First-principles data

When NbLi₂PO₆ in R3, rhombohedral (on the lattice of Li2NbAsO6) is calculated with HSE06@PBE, the computed VBM–CBM gap is 4.6 eV.
We ran DFT-r2SCAN on Sn₂ZnNi in P-3m1, trigonal (-3% biaxial strain in the (0001) plane) and found that its computed VBM–CBM gap is 0.0 eV.